compound  symmetry  case  functional  result
Zr3NbTi2Ge4  No. 38  under biaxial strain of +1.6% in the (100) plane, other dimensions fixed  PBEsol+DMFT  largest lasting magnetic moment of any d shell in the paramagnetic regime 0.304 μ_B; maximum equal-time d-shell moment 1.751 μ_B; quasiparticle mass renormalization 1.160
BaCuCrF6  No. 5  -  hybrid DFT (HSE06)  theoretical bandgap 2.79 eV
Rh2SiAs  No. 26  -  MACE-MPA-0 (machine-learned potential)  bulk modulus B0 177 GPa
NaPb4Ta3O12  No. 229  lattice fixed to that of NaBa4Ta3O12  HSE06+BSE  index of refraction n at a wavelength of 589 nm accounting for electron-hole attraction 2.664